Calculated properties

1. BaMg2AgSi [I4mm], +1% biaxial strain in the (001) plane: r2SCAN (remark: doubtful: the average over energy may be far from the value at the Fermi level itself, and can even change the other way) DOS near EF (about ±0.2 eV) 0.419 states/eV per atom
2. Be2Si2P3As [No. 1], P1 ordering, 58% unlike pairs: optB86b-vdW directionally averaged hole effective mass (harmonic mean) 0.325 m₀
3. ScZr4In [No. 65]: r2SCAN volume per atom 23.0 Å3/atom
4. AgLiWO4 [No. 82]: HSE06 effective mass of electrons 0.70 m₀
5. double perovskite Pb2FeMoO6: r2SCAN magnetization M 0.40 Bohr magnetons per atom
6. orthorhombic NiGe, -1% axial strain in the [001] direction: PBEsol computed energy band gap 0.00 eV
7. CO2 [No. 136]: DD-RSH-CAM computed energy band gap 12.40 eV
8. Ca5Ga4Sn [No. 123]: r²SCAN+rVV10 computed energy band gap 0.00 eV